Relaxed structures from a DFT study of Zn on Ga's site at the Ga core of the 90° Shockley partial in GaSb (F-43m)

They can include metastable forms and reference structures, such as a clean host or a free molecule. Learned potentials proposed many of the starting structures, and made any amorphous part.

The defect in the dipole's cell (Ga287Sb288Zn, charge -1), relaxed in r2SCAN:
576
Lattice="21.2393 -21.3152 0.0118 23.7565 21.3152 -0.032 0 0 17.3492" pbc="T T T"
Sb 22.122 -18.211 0.026
Ga 24.592 -17.308 0.029
Sb 16.967 -14.651 0.018
Sb 24.483 -14.653 0.018
Ga 19.474 -13.761 0.021
Ga 26.944 -13.716 0.011
Sb 11.877 -11.117 0.024
Sb 19.439 -11.099 0.013
Sb 26.91 -11.078 0.003
Ga 21.946 -10.212 0.01
Sb 21.977 -7.553 0.007
Sb 29.407 -7.57 -0.007
Ga 16.98 -6.66 0.002
Ga 24.481 -6.657 0.003
Ga 31.897 -6.726 0.011
Ga 9.323 -6.618 0.023
Sb 31.917 -4.098 -0.002
Sb 39.193 -4.071 -0.014
Sb 24.596 -4.001 0.004
Sb 9.25 -3.943 0.031
Ga 4.16 -3.105 0.027
Ga 19.653 -3.113 -0.004
Ga 27.1 -3.092 -0.004
Sb 19.982 -0.465 -0.006
Sb 41.348 -0.47 -0.009
Sb 27.415 -0.45 -0.009
Ga 1.257 0.449 0.05
Ga 38.835 0.392 -0.006
Ga 22.501 0.452 -0.008
Zn 15.498 0.699 0.03
Sb 38.339 3.041 0.003
Sb 8.262 3.12 0.003
Sb 22.845 3.099 -0.007
Sb 30.43 3.058 -0.014
Ga 33.04 3.865 0.038
Ga 25.377 4.003 -0.004
Ga 40.828 4.002 -0.001
Sb 33.087 6.571 0.008
Sb 18.055 6.68 -0.012
Sb 25.499 6.664 -0.003
Ga 28.026 7.546 0.003
Ga 35.618 7.496 -0.005
Ga 20.543 7.562 -0.012
Sb 20.571 10.21 -0.009
Sb 28.067 10.212 -0.002
Ga 15.613 11.061 0.009
Ga 23.06 11.106 -0.012
Ga 30.588 11.095 0.01
Sb 15.582 13.692 0.04
Sb 23.026 13.762 -0.016
Sb 30.57 13.771 -0.001
Ga 18.047 14.605 -0.018
Ga 25.519 14.654 -0.012
Sb 25.421 17.312 -0.016
Ga 20.396 18.186 -0.015
Ga 34.397 -3.285 0.102
Sb 3.805 -0.447 0.127
Ga 8.735 0.463 0.125
Sb 34.704 -0.693 0.412
Ga 12.012 0.73 1.849
Sb 13.226 -3.901 2.04
Sb 37.426 -0.563 2.008
Sb 30.624 -11.076 2.145
Ga 13.165 -6.589 2.113
Ga 15.839 -3.089 2.148
Ga 37.993 -3.14 2.148
Sb 31.003 -0.483 2.109
Ga 26.194 0.464 2.147
Ga 42.54 0.46 2.148
Sb 19.106 3.081 2.144
Sb 11.797 3.321 2.1
Ga 7.026 4.07 2.148
Ga 9.404 7.618 2.106
Sb 21.661 17.284 2.144
Ga 24.128 18.19 2.149
Sb 18.385 -18.204 2.185
Ga 20.869 -17.301 2.192
Sb 20.749 -14.648 2.184
Sb 28.185 -14.61 2.164
Ga 15.646 -13.814 2.186
Ga 23.238 -13.757 2.183
Sb 15.646 -11.123 2.177
Sb 23.197 -11.103 2.175
Ga 33.128 -10.271 2.155
Ga 10.617 -10.186 2.196
Ga 18.169 -10.223 2.184
Ga 25.684 -10.199 2.176
Sb 33.117 -7.652 2.157
Sb 18.207 -7.55 2.187
Sb 10.628 -7.487 2.19
Sb 25.709 -7.55 2.17
Ga 35.585 -6.776 2.237
Ga 20.733 -6.667 2.178
Ga 28.201 -6.663 2.16
Sb 5.471 -3.966 2.203
Sb 20.853 -4.005 2.182
Sb 28.292 -4.012 2.161
Ga 23.379 -3.1 2.172
Ga 30.789 -3.143 2.168
Ga 7.98 -3.018 2.236
Sb 16.232 -0.457 2.198
Sb 23.662 -0.447 2.181
Ga 18.772 0.424 2.164
Sb 34.28 2.978 2.247
Sb 4.598 3.102 2.187
Sb 26.617 3.105 2.163
Ga 36.937 3.829 2.168
Ga 21.616 3.988 2.156
Ga 29.195 3.97 2.166
Ga 14.302 4.129 2.151
Sb 36.877 6.545 2.159
Sb 21.751 6.648 2.158
Sb 29.285 6.643 2.171
Sb 14.333 6.749 2.163
Ga 31.837 7.484 2.191
Ga 16.838 7.553 2.16
Ga 24.256 7.555 2.162
Sb 16.85 10.187 2.171
Sb 24.303 10.217 2.16
Sb 31.864 10.183 2.176
Ga 19.327 11.09 2.159
Ga 26.81 11.113 2.164
Sb 19.29 13.736 2.155
Sb 26.793 13.778 2.161
Ga 21.766 14.634 2.153
Ga 29.303 14.681 2.169
Sb 23.803 20.849 2.165
Sb 35.571 -4.151 2.285
Ga 5.122 0.465 2.27
Sb 7.734 -0.346 2.44
Ga 33.479 0.417 2.459
Sb 12.649 -0.452 4.116
Ga 38.764 0.418 4.134
Sb 16.971 -14.661 4.348
Ga 26.951 -13.757 4.349
Sb 19.446 -11.108 4.345
Sb 26.905 -11.114 4.34
Ga 14.389 -10.183 4.338
Ga 21.951 -10.218 4.344
Ga 29.383 -10.234 4.322
Sb 21.987 -7.561 4.339
Sb 29.379 -7.607 4.327
Sb 14.408 -7.488 4.318
Ga 31.88 -6.832 4.321
Ga 24.488 -6.656 4.337
Sb 31.88 -4.221 4.31
Sb 24.604 -4.002 4.333
Sb 39.214 -4.043 4.317
Ga 12.033 -3.071 4.261
Ga 19.607 -3.096 4.345
Ga 27.109 -3.103 4.328
Sb 27.365 -0.45 4.323
Sb 41.323 -0.465 4.286
Ga 29.864 0.431 4.275
Ga 1.267 0.455 4.34
Sb 15.431 3.121 4.304
Sb 22.841 3.101 4.326
Sb 38.331 3.064 4.32
Ga 17.934 3.986 4.322
Ga 25.376 4.006 4.325
Ga 40.835 3.993 4.313
Ga 10.609 4.196 4.33
Sb 18.032 6.637 4.328
Sb 25.504 6.67 4.329
Sb 10.636 6.804 4.282
Ga 20.524 7.535 4.326
Ga 35.624 7.487 4.334
Ga 13.127 7.618 4.335
Ga 28.031 7.56 4.33
Sb 13.122 10.237 4.334
Sb 20.56 10.187 4.323
Sb 28.081 10.232 4.331
Ga 15.624 11.052 4.343
Ga 23.049 11.092 4.329
Ga 30.607 11.129 4.334
Sb 23.016 13.748 4.324
Sb 30.613 13.818 4.333
Ga 18.056 14.626 4.323
Ga 25.506 14.64 4.327
Sb 25.397 17.296 4.321
Ga 20.423 18.198 4.31
Sb 22.127 -18.209 4.359
Ga 24.597 -17.304 4.367
Sb 24.479 -14.656 4.352
Ga 19.478 -13.769 4.35
Sb 11.877 -11.125 4.359
Ga 16.954 -6.632 4.355
Ga 9.378 -6.531 4.369
Sb 17.039 -3.96 4.363
Sb 9.382 -3.82 4.381
Ga 4.125 -3.117 4.359
Sb 3.784 -0.455 4.366
Sb 19.904 -0.442 4.389
Ga 15.155 0.47 4.395
Ga 22.458 0.454 4.361
Sb 30.426 3.053 4.355
Sb 8.179 3.239 4.363
Ga 33.059 3.868 4.429
Sb 33.087 6.571 4.389
Sb 15.607 13.676 4.363
Ga 34.303 -3.293 4.455
Ga 8.79 0.681 4.745
Sb 33.833 -0.697 4.919
Ga 11.028 0.681 5.836
Sb 31.215 -0.648 6.268
Sb 37.744 -0.478 6.383
Sb 11.81 3.171 6.412
Sb 18.365 -18.211 6.522
Ga 20.856 -17.314 6.528
Sb 20.742 -14.658 6.523
Sb 28.179 -14.6 6.538
Ga 15.701 -13.759 6.515
Ga 23.233 -13.767 6.523
Sb 15.674 -11.087 6.502
Sb 23.192 -11.111 6.515
Sb 30.624 -11.068 6.497
Ga 10.619 -10.187 6.527
Ga 18.194 -10.211 6.512
Ga 25.679 -10.21 6.507
Ga 33.119 -10.231 6.514
Sb 25.704 -7.562 6.505
Sb 33.114 -7.608 6.516
Sb 10.628 -7.49 6.534
Sb 18.232 -7.549 6.503
Ga 35.607 -6.789 6.54
Ga 20.753 -6.662 6.504
Ga 28.196 -6.687 6.498
Ga 13.164 -6.583 6.51
Sb 5.425 -4.011 6.522
Sb 20.877 -4.003 6.495
Sb 28.27 -4.046 6.499
Sb 13.212 -3.89 6.512
Ga 30.765 -3.243 6.465
Ga 7.912 -3.056 6.535
Ga 23.403 -3.098 6.502
Ga 37.977 -3.144 6.475
Ga 15.804 -3.023 6.55
Sb 23.722 -0.448 6.5
Ga 26.239 0.474 6.505
Ga 42.549 0.454 6.453
Sb 4.579 3.115 6.534
Sb 19.117 3.087 6.502
Sb 26.608 3.118 6.501
Ga 14.294 4.039 6.485
Ga 21.631 3.988 6.498
Ga 29.169 3.993 6.497
Ga 37.044 3.97 6.51
Sb 21.751 6.649 6.498
Sb 36.949 6.642 6.502
Sb 14.326 6.679 6.485
Sb 29.275 6.66 6.504
Ga 16.821 7.533 6.497
Ga 24.257 7.546 6.499
Ga 31.816 7.53 6.524
Ga 9.406 7.62 6.472
Sb 16.848 10.17 6.506
Sb 24.298 10.205 6.498
Sb 31.855 10.213 6.51
Ga 19.328 11.073 6.49
Ga 26.804 11.093 6.501
Sb 19.3 13.718 6.479
Sb 26.773 13.754 6.497
Ga 21.77 14.643 6.492
Ga 29.279 14.644 6.498
Sb 21.671 17.297 6.483
Ga 24.141 18.203 6.493
Sb 23.85 20.868 6.496
Sb 35.581 -4.164 6.572
Sb 7.329 -0.438 6.646
Ga 18.659 0.447 6.576
Ga 4.852 0.454 6.587
Sb 34.524 3.038 6.588
Ga 7.015 4.081 6.556
Sb 16.053 -0.358 6.73
Ga 35.282 0.458 6.79
Sb 11.038 -0.421 8.289
Sb 39.219 -4.088 8.625
Ga 11.704 -3.02 8.577
Sb 27.557 -0.451 8.598
Sb 41.406 -0.464 8.644
Ga 30.154 0.434 8.575
Ga 38.901 0.408 8.573
Sb 30.476 3.083 8.635
Ga 10.67 4.113 8.594
Sb 10.639 6.737 8.622
Ga 18.061 14.588 8.643
Sb 22.115 -18.211 8.706
Ga 24.581 -17.304 8.708
Sb 16.972 -14.65 8.691
Sb 24.483 -14.648 8.696
Ga 19.481 -13.764 8.693
Ga 26.944 -13.706 8.692
Sb 11.88 -11.107 8.699
Sb 19.448 -11.103 8.684
Sb 26.918 -11.066 8.681
Ga 14.404 -10.209 8.676
Ga 21.954 -10.21 8.683
Ga 29.403 -10.175 8.662
Sb 21.991 -7.551 8.676
Sb 14.447 -7.53 8.653
Sb 29.427 -7.537 8.671
Ga 16.985 -6.659 8.672
Ga 24.497 -6.65 8.675
Ga 31.925 -6.683 8.68
Ga 9.299 -6.634 8.702
Sb 9.208 -3.967 8.711
Sb 17.108 -3.996 8.66
Sb 24.623 -3.991 8.671
Sb 31.972 -4.039 8.678
Ga 4.149 -3.109 8.709
Ga 19.66 -3.112 8.669
Ga 27.138 -3.09 8.671
Sb 20.022 -0.464 8.655
Ga 1.256 0.45 8.743
Ga 22.542 0.454 8.666
Sb 38.348 3.045 8.674
Sb 8.26 3.114 8.682
Sb 22.856 3.103 8.669
Sb 15.515 3.241 8.675
Ga 33.084 3.902 8.703
Ga 25.386 4.004 8.676
Ga 40.841 4.002 8.671
Ga 17.995 4.064 8.668
Sb 33.097 6.597 8.676
Sb 18.065 6.695 8.67
Sb 25.499 6.663 8.673
Ga 28.026 7.536 8.681
Ga 35.628 7.511 8.666
Ga 13.124 7.581 8.65
Ga 20.55 7.574 8.666
Sb 13.122 10.205 8.654
Sb 20.572 10.22 8.667
Sb 28.062 10.202 8.675
Ga 15.618 11.044 8.673
Ga 23.062 11.11 8.667
Ga 30.579 11.086 8.685
Sb 15.597 13.671 8.694
Sb 23.025 13.763 8.664
Sb 30.553 13.757 8.675
Ga 25.516 14.654 8.668
Sb 25.413 17.31 8.666
Ga 20.417 18.186 8.65
Ga 34.481 -3.266 8.785
Sb 3.792 -0.452 8.811
Ga 8.57 0.434 8.799
Ga 14.924 0.684 8.987
Sb 35.017 -0.684 9.193
Ga 12.656 0.681 10.04
Sb 37.592 -0.655 10.608
Sb 13.232 -3.865 10.692
Sb 11.876 3.172 10.719
Sb 28.183 -14.614 10.841
Sb 30.62 -11.072 10.821
Ga 33.118 -10.254 10.828
Sb 18.224 -7.558 10.847
Sb 33.109 -7.635 10.837
Sb 25.722 -7.537 10.846
Ga 20.749 -6.667 10.846
Ga 13.174 -6.558 10.779
Ga 28.215 -6.64 10.839
Sb 20.884 -4.005 10.843
Sb 28.327 -3.988 10.844
Ga 38.021 -3.261 10.814
Ga 15.863 -3.054 10.803
Ga 23.413 -3.094 10.84
Sb 31.14 -0.468 10.84
Sb 16.422 -0.437 10.84
Sb 23.782 -0.447 10.819
Ga 18.911 0.448 10.845
Ga 26.347 0.451 10.806
Ga 42.528 0.462 10.841
Sb 19.151 3.104 10.834
Sb 26.647 3.104 10.833
Ga 36.934 3.852 10.83
Ga 21.649 4.005 10.839
Ga 7.018 4.062 10.814
Ga 14.287 4.166 10.805
Sb 29.3 6.627 10.839
Sb 36.886 6.562 10.829
Sb 21.762 6.662 10.835
Sb 14.353 6.773 10.836
Ga 9.402 7.62 10.777
Ga 16.85 7.573 10.84
Ga 24.264 7.561 10.841
Sb 16.857 10.201 10.847
Sb 24.305 10.22 10.838
Sb 31.868 10.191 10.849
Ga 19.333 11.1 10.836
Ga 26.811 11.111 10.841
Sb 19.291 13.744 10.833
Sb 26.788 13.775 10.84
Ga 21.767 14.641 10.833
Ga 29.296 14.674 10.849
Sb 21.657 17.292 10.826
Ga 24.126 18.195 10.833
Sb 18.383 -18.202 10.866
Ga 20.87 -17.3 10.874
Sb 20.75 -14.646 10.863
Ga 15.655 -13.806 10.86
Ga 23.239 -13.753 10.861
Sb 15.653 -11.117 10.852
Sb 23.202 -11.097 10.851
Ga 10.622 -10.175 10.871
Ga 18.179 -10.227 10.852
Ga 25.688 -10.188 10.852
Sb 10.636 -7.475 10.861
Ga 35.603 -6.838 10.896
Sb 35.598 -4.227 10.948
Sb 5.458 -3.976 10.884
Ga 30.834 -3.122 10.863
Ga 7.962 -3.03 10.925
Sb 34.295 3.02 10.916
Sb 4.588 3.101 10.863
Ga 29.227 3.946 10.851
Ga 31.845 7.493 10.867
Sb 23.8 20.855 10.864
Ga 5.085 0.46 10.965
Sb 7.67 -0.367 11.136
Ga 33.655 0.429 11.122
Sb 12.7 -0.377 12.558
Ga 12.083 -2.974 12.914
Sb 41.241 -0.465 12.945
Ga 38.656 0.432 12.9
Sb 15.445 3.108 12.937
Ga 10.653 4.146 12.897
Sb 10.648 6.767 12.924
Sb 22.128 -18.208 13.043
Ga 24.599 -17.303 13.043
Sb 16.966 -14.663 13.025
Sb 24.48 -14.652 13.03
Ga 19.475 -13.769 13.027
Ga 26.953 -13.752 13.022
Sb 11.881 -11.118 13.031
Sb 19.446 -11.107 13.021
Sb 26.908 -11.106 13.016
Ga 14.391 -10.172 13.009
Ga 21.952 -10.215 13.019
Ga 29.386 -10.217 12.996
Sb 21.993 -7.556 13.014
Sb 29.388 -7.586 13.007
Sb 14.414 -7.477 12.982
Ga 31.884 -6.784 13.006
Ga 16.968 -6.644 13.007
Ga 24.495 -6.647 13.013
Ga 9.392 -6.512 13.039
Sb 31.917 -4.169 13.02
Sb 39.21 -4.06 13.027
Sb 17.071 -3.981 12.997
Sb 24.625 -3.992 13.009
Sb 9.423 -3.798 13.043
Ga 4.125 -3.117 13.043
Ga 19.639 -3.103 13.004
Ga 27.133 -3.086 13.015
Sb 20.048 -0.46 13.028
Sb 27.468 -0.444 13.024
Ga 15.196 0.437 12.978
Ga 1.264 0.454 13.048
Ga 22.574 0.452 13.001
Sb 30.445 3.037 13.048
Sb 22.868 3.106 13.003
Sb 38.308 3.083 12.993
Sb 8.202 3.23 13.015
Ga 17.933 3.991 12.997
Ga 25.401 4.002 13.004
Ga 40.829 3.989 12.993
Sb 18.039 6.644 13.004
Sb 25.517 6.667 13.001
Ga 20.528 7.542 13.003
Ga 35.626 7.494 13.009
Ga 13.121 7.633 12.991
Ga 28.044 7.554 13.001
Sb 13.116 10.247 13.001
Sb 20.56 10.194 13.002
Sb 28.09 10.229 13.002
Ga 15.623 11.047 13.023
Ga 23.049 11.097 13.006
Ga 30.614 11.133 13.01
Sb 23.014 13.753 13.004
Sb 30.625 13.825 13.006
Ga 18.052 14.611 13.01
Ga 25.505 14.644 13.005
Sb 25.395 17.3 13.004
Ga 20.408 18.201 12.99
Ga 34.377 -3.288 13.092
Sb 3.79 -0.455 13.082
Ga 30.021 0.375 13.099
Ga 33.053 3.882 13.107
Sb 33.092 6.581 13.063
Sb 15.602 13.666 13.052
Ga 8.792 0.666 13.397
Sb 33.954 -0.72 13.453
Ga 11.11 0.748 14.329
Sb 11.819 3.213 15.048
Sb 37.68 -0.494 15.148
Ga 42.475 0.445 15.139
Ga 14.3 4.062 15.091
Sb 14.328 6.698 15.136
Ga 9.417 7.604 15.112
Sb 18.355 -18.211 15.201
Ga 20.851 -17.315 15.206
Sb 20.736 -14.657 15.201
Sb 28.186 -14.602 15.205
Ga 15.695 -13.759 15.192
Ga 23.229 -13.765 15.199
Sb 15.67 -11.085 15.175
Sb 23.19 -11.107 15.191
Sb 30.627 -11.081 15.159
Ga 10.624 -10.182 15.202
Ga 18.19 -10.208 15.187
Ga 25.678 -10.203 15.181
Ga 33.117 -10.233 15.185
Sb 25.706 -7.553 15.183
Sb 33.105 -7.613 15.192
Sb 10.641 -7.481 15.202
Sb 18.227 -7.545 15.176
Ga 35.595 -6.789 15.226
Ga 20.75 -6.663 15.179
Ga 28.199 -6.665 15.178
Ga 13.173 -6.562 15.173
Sb 5.448 -4.003 15.196
Sb 20.877 -4.006 15.172
Sb 28.292 -4.022 15.187
Sb 13.236 -3.866 15.163
Ga 37.954 -3.153 15.181
Ga 7.948 -3.063 15.196
Ga 15.849 -3.074 15.185
Ga 23.404 -3.098 15.174
Ga 30.775 -3.142 15.161
Sb 31.37 -0.579 15.17
Sb 16.222 -0.442 15.206
Sb 23.728 -0.45 15.185
Ga 18.772 0.426 15.171
Ga 26.241 0.465 15.175
Sb 4.599 3.116 15.204
Sb 19.115 3.083 15.172
Sb 26.619 3.111 15.181
Ga 21.628 3.987 15.169
Ga 29.18 3.995 15.183
Ga 37.02 3.966 15.2
Ga 7.036 4.079 15.205
Sb 21.757 6.648 15.17
Sb 36.944 6.638 15.176
Sb 29.279 6.662 15.18
Ga 16.823 7.544 15.169
Ga 24.264 7.545 15.17
Ga 31.82 7.528 15.204
Sb 16.846 10.18 15.19
Sb 24.303 10.206 15.17
Sb 31.861 10.214 15.187
Ga 19.327 11.078 15.17
Ga 26.811 11.095 15.171
Sb 19.293 13.723 15.17
Sb 26.784 13.758 15.169
Ga 21.761 14.649 15.169
Ga 29.291 14.65 15.17
Sb 21.658 17.305 15.166
Ga 24.13 18.207 15.171
Sb 23.8 20.867 15.174
Sb 35.561 -4.17 15.26
Ga 4.919 0.461 15.283
Sb 34.498 3.042 15.264
Sb 7.421 -0.437 15.359
Ga 35.197 0.455 15.427
Sb 11.325 -0.359 16.919
Ga 29.966 0.411 17.208
Ga 10.649 4.142 17.222
Ga 14.398 -10.21 17.349
Ga 29.396 -10.204 17.328
Sb 14.441 -7.528 17.322
Sb 17.101 -3.997 17.343
Ga 11.767 -3.011 17.268
Sb 15.433 3.249 17.313
Ga 17.939 4.045 17.33
Sb 10.642 6.759 17.286
Ga 13.134 7.577 17.313
Sb 13.126 10.2 17.325
